{"compound": "clean m-HfO2(-111)", "system": "N atom (in C4H12HfN2; bonded to 2 C and Hf) of the adsorbed product of the step Hf(NMe2)3* → Hf(NMe2)2* + NMe2* (earlier: Hf(NMe2)4 dissociates at its bond to NMe2), θ = 0.76 nm⁻²", "method": "HSE06 ΔSCF on r²SCAN+rVV10 geometries", "remark": "not checked against measurements; the product may have lower forms", "N 1s CLS vs. the N site with one Hf and 2 C as bonded neighbours in gas-phase TDMAHf [eV]": -0.23}
{"compound": "V_O near the interface of amorphous SiO2 deposited on monolayer MoS2", "system": "depth 6.1 Å in a-SiO2 from interface 1, 2-fold Si-coordinated site, E_F = E_V(1L-MoS2), O2 molecule as reference", "method": "HISS", "remark": "one site in one model; not checked against measurements", "defect formation energy in charge state +2 [eV]": 5.11, "defect formation energy in charge state +1 [eV]": 5.87, "defect formation energy in charge state 0 [eV]": 6.06}
{"compound": "molybdenum", "space_group": "Im-3m", "system": "random distribution of Zn on the Mo sublattice, mean over directions with stationary atoms, 12.0 defects for every 100 sites of the host lattice", "method": "LDA + Kubo-Greenwood on PBEsol geometries", "residual resistivity ρ_0 [uOhm cm]": 66.6, "ρ_res/c (c = defect concentration) [μΩ cm per % of sites]": 5.5}
{"compound": "diffusion of the interstitial Cu along the Σ11 (113)[1-10] symmetric tilt grain boundary in rock-salt TiN", "method": "r2SCAN", "remark": "not checked against measurements", "migration barrier along [1-10] [eV]": 0.83}
{"compound": "monoclinic ZrO2", "space_group": "P21/c", "system": "Ru on Zr's site, charge 0, spin 1, about C1 symmetry, nucleus: O with 1 Ru at 1.98 Å and 2 Zr at 2.07 to 2.09 Å, 1.98 Å from the atom with the most spin", "method": "r²SCAN on HSE06 geometries", "remark": "in a test radical the isotropic part was over 25% off the all-electron value", "¹⁷O A_iso [MHz]": -1.84, "anisotropic part b of the ¹⁷O hyperfine interaction (A∥ = a_iso + 2b) [MHz]": -2.98}
{"compound": "zinc-blende indium phosphide", "system": "C_P–O_P, ground-state configuration in each charge state", "method": "HSE06", "defect relaxation volume for q = 0 [Å^3]": -33.4, "minimum dE_f/dε over defect orientations for biaxial tensile strain in the (001) plane, charge state 0 [meV/%]": 117, "biaxial strain coefficient of the defect formation energy ((001) plane, tensile positive), highest value over all orientations, charge state 0 [meV/%]": 143, "minimum ∂E_form/∂ε over orientations, uniaxial tension along [110] with lateral relaxation, charge state 0 [meV/%]": 21, "strain derivative of the defect formation energy for uniaxial stress along [110] (tensile strain positive), charge state 0, maximum over defect orientations [meV/%]": 97}
{"compound": "silicon vacancy close to the Si(001)/Si4O5N2 interface", "system": "d = 5.1 Å into Si from interface 1, 4 bonded Si neighbours", "method": "HSE06", "remark": "one site in one model; shallow levels aren't counted; a nearby site is lower; a lower state of another sort isn't counted", "stable charge state throughout the Si band gap [e]": 0.00}
{"compound": "amorphous oxide of Ga and Zn in the atomic ratio 2:1", "system": "O atom (bonded to 2 Ga and 2 Zn; 3.02 Å from the defect) at an O vacancy (charge +2; the missing O was bonded to 2 Ga and 1 Zn; nearest metals Ga at 2.0 Å, Ga at 2.3 Å, Zn at 2.5 Å, Ga at 3.1 Å and Ga at 3.4 Å)", "method": "r2SCAN", "remark": "such values missed their lab check; a learned potential made the glass; includes a lasting rearrangement of the glass", "¹⁷O quadrupolar coupling constant C_Q [MHz]": -3.97, "electric-field-gradient (EFG) asymmetry η": 0.41}
{"compound": "gas-phase ligand exchange NbCp(CO)4 + AlH3 → NbH(CO)4 + AlH2Cp", "method": "ωB97X-D3(BJ)", "Nb-H bond length in the first product (bond formed by the reaction) [Å]": 1.76, "Mayer bond order of the new Nb-H bond in the first product": 0.75, "q_Nb (Hirshfeld, product 1) [e]": 0.42, "length of the newly formed Al–C bond in the second product [Å]": 2.23, "Al-C Mayer BO (bond formed, product 2)": 1.88, "Hirshfeld partial charge q(Al) in the second product [e]": 0.40}
{"compound": "amorphous oxide of In and Ga in the atomic ratio 1:1", "system": "O atom (bonded to 1 In and 3 Ga; 2.91 Å from the defect) at an O vacancy holding one H (charge -1; as H on metal; the missing O was bonded to 2 In and 2 Ga; nearest metals Ga at 2.3 Å, In at 2.3 Å, Ga at 2.5 Å, In at 2.7 Å and Ga at 2.8 Å)", "method": "LAK on r²SCAN geometries", "remark": "such values missed their lab check; a learned potential made the glass; it may ionize in a larger cell; metals trap two of the electrons, and in HSE06 such forms are almost never as stable as charge +1", "¹⁷O quadrupolar coupling constant C_Q [MHz]": 2.00}
{"compound": "Si(100)-(2×1), with one NH2 and one H on each dimer, and every NH2 on the same side of the row", "system": "C atom (bonded to 2 H, C and Ga; one of 3 alike) of intact adsorbed GaEt3, coverage 0.85 per nm²", "method": "r²SCAN on r²SCAN+rVV10 geometries", "net Bader charge of the carbon atom in the ground state [e]": -0.31, "Bader charge of C with the core hole (hole charge included) [e]": -1.15, "screening electrons gained by the adsorbate with the core hole (Bader count, which overstates charge transfer)": 0.09, "difference between the highest and lowest initial-state C 1s shifts of like atoms [eV]": 0.23}
{"compound": "amorphous In-Ga-Zn oxide (In:Ga:Zn = 1:4:1)", "system": "O atom (neighbours Ga at 1.79 Å (which has 4 O), Zn at 1.93 Å (4 O), Zn at 1.95 Å (5 O)), defect-free, quenched sample 7, 1 eV broadening, energy scale calibrated to ZnO's measured peak", "method": "r²SCAN with half a core hole", "remark": "not checked against measurements; a learned potential made the glass", "X-ray absorption cross-section σ at O K-edge peak 1 of 4 [Mb]": 1.04, "O K-edge absorption cross section at the 2nd of 4 peaks [Mb]": 1.08, "σ_peak (O K-edge XAS, peak 3 of 4) [Mb]": 0.66, "O K-edge XAS intensity at the top of peak 4 of 4 (as a cross section) [Mb]": 0.52}
{"compound": "wurtzite gallium nitride", "system": "Fe_Ga–Sc_Ga, charge 0, spin 5/2, about C1 symmetry, nucleus: Ga with 4 N at 1.94 to 1.95 Å, 3.21 Å from the atom with the most spin", "method": "HSE06", "remark": "the isotropic part lacks core polarization", "⁶⁹Ga principal hyperfine coupling constant (smallest in magnitude) [MHz]": 5.40, "gallium-69 hyperfine parameter along the principal axis of second-strongest coupling [MHz]": 6.04, "⁶⁹Ga principal hyperfine coupling constant (largest in magnitude) [MHz]": 8.74}
{"compound": "vanadium nitride", "space_group": "P-6m2", "system": "iron impurity atoms dissolved, Δμ_i ≤ 0 and vacancy E_f ≥ 0 as the only bounds on the rich limits, no limits from other compounds", "method": "RPBE on r²SCAN geometries", "remark": "not checked against measurements", "Q_int (equilibrium, V-rich, from the most stable site) [eV]": 6.64, "Q_int (equilibrium, N-rich, from the most stable site) [eV]": 8.59}
{"compound": "individual silver atom adsorbed on the (110) surface of tungsten under an equibiaxial compressive strain of 1.5%", "method": "PBEsol", "remark": "not checked against measurements", "surface migration energy by the hopping mechanism, easiest direction [eV]": 0.214}
{"compound": "MoP", "space_group": "P-6m2", "system": "Y migration by the vacancy mechanism, on Mo's site, paired with a vacancy of Mo", "method": "PBEsol on r²SCAN geometries", "remark": "the same calculation in r2SCAN missed its lab check; a structure wasn't relaxed in its final electronic state", "diffusion activation energy at constant vacancy concentration [eV]": 3.92}
{"compound": "beta-gallium oxide", "system": "La_Ga center, oct. Ga site, charge state 0", "method": "r²SCAN + T-matrix", "remark": "not checked against measurements", "f_res,min from the phonon scattering phase shifts, sharp or broad resonance [THz]": 1.4}
{"compound": "O interstitial in amorphous In-Ga-O (In:Ga = 1:5)", "method": "DD-PBE0", "remark": "a learned potential made the glass; not checked against measurements; a lower hop is often missed", "standard deviation over sites of the lowest single-hop barrier (charge -2, the spare oxide ion moves on) [eV]": 0.32}
{"compound": "wurtzite aluminum nitride", "system": "Ga_Al–S_N, charge 0, spin 1/2, about Cs symmetry, nucleus: N with 3 Al at 1.86 to 1.88 Å and 1 Ga at 1.97 Å, 1.97 Å from the atom with the most spin", "method": "DD-PBE0 on HSE06 geometries", "isotropic part of the nitrogen-14 hyperfine tensor [MHz]": 39.2, "dipolar hyperfine coupling T of ¹⁴N (A∥ = A_iso + 2T) [MHz]": 2.74, "¹⁴N NQCC [MHz]": 0.95, "local spin population from Voronoi analysis [electrons]": 0.066}
{"compound": "hafnium silicate", "space_group": "I41/amd", "system": "La_Hf–La_Hf, charge 0, spin 1, about C1 symmetry, nucleus: O with 1 Si at 1.65 Å and 1 Hf at 2.09 Å, with the most spin", "method": "PBEsol on HSE06 geometries", "remark": "the defect's images may have set the spin's place", "¹⁷O A_iso [MHz]": -15.0, "anisotropic part b of the ¹⁷O hyperfine interaction (A∥ = a_iso + 2b) [MHz]": -33.9, "e²qQ/h for ¹⁷O [MHz]": -6.15, "local spin population from Voronoi analysis [electrons]": 0.427}
{"compound": "amorphous InGaZnO4 with 6.9 OH per nm²", "system": "Ta atom (in C8H20N2OTa; bonded to 2 N and O, and to 3 O of the surface) of the adsorbed product of the step O-Ta(NtBu)(NEt2)2* + H2O → O-Ta(NtBu)(NEt2)(OH)* + HNEt2 (earlier: Ta(NtBu)(NEt2)3 binds at O-H and loses NEt2 as HNEt2), coverage 0.86 per nm²", "method": "r²SCAN ΔSCF on r²SCAN+rVV10 geometries", "remark": "not checked against measurements; one small patch, and a learned potential made the glass; the surface is metastable, as it has a lower form; the product may have lower forms; less sure for a transition metal in a compound", "core-level Ta 4f7/2 binding-energy shift (relative to Ta bonded to 4 N in gaseous Ta(NtBu)(NEt2)3) [eV]": 0.13, "initial-state part of the Ta 4f7/2 shift (relative to Ta bonded to 4 N in gaseous Ta(NtBu)(NEt2)3) [eV]": 0.84, "final-state (screening) part of the Ta 4f7/2 shift (relative to Ta bonded to 4 N in gaseous Ta(NtBu)(NEt2)3) [eV]": -0.71}
{"compound": "decomposition of adsorbed Ru(CO)5 to adsorbed Ru(CO)4 and adsorbed CO on Ru(0001) with 10.1 preadsorbed H atoms per nm²", "system": "supercell area of 1.59 nm²", "method": "optB88-vdW//rev-vdW-DF2", "remark": "the same calculation in rev-vdW-DF2 missed its lab check on clean surfaces' barriers; a ligand is bound by another atom than usual; an adsorbed state may be short-lived; it may split as it lands; the search may have missed a lower arrangement of the layer", "transition-state energy relative to the adsorbed reactant [eV]": 0.12}
{"compound": "alumina", "space_group": "R-3c", "system": "(01-12) cleavage through a layer of substitutional Si on Al sites, corundum-type structure, 2.05 Si per nm² or 1 per 2 primitive cells of the plane, neutral cell, cut between atomic planes 1.35 Å apart, with O outermost on both sides", "method": "PBEsol on rescaled r²SCAN geometries", "remark": "not checked against measurements; may depend on the slab's thickness", "E_seg per Si atom (bulk → relaxed cleavage surface, negative values weaken cohesion) [eV]": -2.53, "relative change in relaxed work of separation with respect to the pure crystal [%]": -22.4, "relaxed work of separation W_sep (both surfaces combined) [J m⁻²]": 2.85}
{"compound": "initially bare cubic TaN(100), then modified (added Cl: 10.4 per nm²)", "system": "recoil ejection of Cl from the surface, outermost Cl coordinated to 1 Ta of the surface, one run after a 5.141 eV kick straight out along the normal, lateral cell area 0.77 nm², 0 K", "method": "r²SCAN molecular dynamics", "change in potential energy ΔU at t = 9.92 fs [eV]": 0.49, "change in potential energy ΔU at t = 21.26 fs [eV]": 1.52, "change in potential energy ΔU at t = 34.33 fs [eV]": 2.42, "change in potential energy ΔU at t = 49.64 fs [eV]": 3.07, "change in potential energy ΔU at t = 66.46 fs [eV]": 3.40, "change in potential energy ΔU at t = 88.92 fs [eV]": 3.54}
{"compound": "rutile GeO2", "space_group": "P42/mnm", "system": "As on Ge's site, net spin 1 μB at charge 0 and 0 μB at charge -1", "method": "DD-r²SCAN + one-dimensional multiphonon theory with HSE06 coupling", "remark": "one charge is never the lowest (negative U); near or past the s-wave limit, so it only shows fast capture; such values missed their lab check badly, and real capture can be far faster", "direct MPE electron capture cross section at 300 K (initial charge 0) [cm²]": 2.1e-13}
{"compound": "In on As's site near the interface of HfO2 on In-terminated InAs(001)", "system": "1.1 Å into the InAs from interface 2, the lower cation-terminated (001) face of InAs against HfO2, at a site bonded to 4 In", "method": "HSE06", "remark": "one site in one model; one charge is only metastable; includes a wider rearrangement of the stack; not converged with the cell's size; this method missed its lab check; includes rebonding", "optical (vertical) defect level for charge +3 → +2, referenced to the valence band edge of InAs [eV]": 0.80, "E(q = +2, geometry of q = +3) − E(q = +2, relaxed geometry) [eV]": 0.90, "configuration-coordinate difference ΔQ between the +3 and +2 charge states [amu^½ Å]": 22.7}
{"compound": "Ge(100) 2×1 with both atoms of every dimer bearing one H", "system": "etch step (*Ge)GeBr3 + Br(g) → *Ge• + GeBr4(g) (Br• breaking the last Ge-Ge back bond; once the site has reacted with 2 HBr), 1.28 nm² supercell", "method": "rev-vdW-DF2//r²SCAN+rVV10", "remark": "r2SCAN+rVV10 missed its lab check on barriers; a barrierless path may exist; its electronic state is in doubt; semilocal DFT tends to lower or remove radicals' barriers", "activation energy from the initial state [eV]": 0.31, "E_a,rev (from the adsorbed products) [eV]": 0.74}
{"compound": "bare Co(0001)", "system": "Si atom (bonded to H and 3 N) of intact adsorbed SiH(NMe2)3, coverage 1.19 per nm²", "method": "r²SCAN+rVV10", "remark": "at best metastable, as a reacted form is lower", "bonded Si–H distance [Å]": 1.60, "bonded Si–N distance [Å]": 1.70, "height above the topmost non-hydrogen atom of the adsorbate-free surface [Å]": 3.2}
{"compound": "•C≡Si3 defect near the interface of SiO2 on polar-face 4H-SiC in model 4", "system": "4H-SiC(000-1) C-face/SiO2, interface no. 2, 0.9 Å on the semiconductor side", "method": "HSE06", "remark": "one site in one model; one charge is only metastable; this method failed its lab check", "+1/0 trap level above the valence band edge of 4H-SiC [eV]": -0.21}
{"compound": "a-SiO2 (normal density, bond-switching model)", "system": "reaction Si-O + HCl → Si-Cl + H-O of one molecule with one Si-O bond, at the top of the reaction barrier for one typical 1.62 Å bond, first shell of attacked Si: 4 O, of departing O: 2 Si, starting angle at O 156°", "method": "r²SCAN+rVV10", "remark": "the glass is a bond-switching model; the attacked bond doesn't fully break", "Bader effective charge of the Si being attacked [e]": 3.21, "leaving O Bader charge [e]": -1.49, "atoms-in-molecules (AIM) net charge of the molecule's chlorine [e]": -0.77, "Bader effective charge of the H atom that undergoes transfer [e]": 0.66}
{"compound": "thermal ALD Mo2N from MoBr4 + NH3 (in that order) on Mo/N-terminated β-Mo2N(001)", "system": "doses: 10 Pa for 2 s then 100 Pa for 10 s, with 5 s purges", "method": "a mean-field microkinetic model on optB88-vdW//rev-vdW-DF2 (worse than guessing on published processes)", "remark": "this model missed its lab check; the model lacks some of a nitride's states, so a lack of growth may be false; growth from the precursor alone may be false; saturation is unsure, as dense layers rebuild the surface; unlimited, CVD-like growth from an endless supply of gas, off the film's composition", "net Mo atom uptake per ALD cycle at 400 °C [atoms/nm²]": 0.71, "net N atom uptake per ALD cycle at 400 °C [atoms/nm²]": 0.71}
{"compound": "LaCl3(10-10)", "system": "reaction La(SCH3)3* → La vacancy + La(SCH3)3(g) at a top La atom (originally bonded to 8 Cl), 1.96 nm² cell", "method": "rev-vdW-DF2//r²SCAN+rVV10", "remark": "not checked against measurements", "energy change on desorption of the etch product [eV]": 5.76}